Calculated properties

r2SCAN+U gives LiCoAlF6 (space group P42nm) a density of 3.71 g/cm³ and an energy above competing phases of -2 meV/atom. r2SCAN predicts that F$_{6}$KPa (space group R3) has a volume of 20.1 Å³ per atom. r2SCAN predicts that AgB$_{2}$Rh$_{5}$Sc$_{2}$ (space group P4/mmm) has a net magnetic moment of 0.00 μB per atom. r2SCAN+rVV10 gives CuF$_{4}$H$_{2}$ (space group P2$_{1}$/c) a formation energy of -1.73 eV per atom.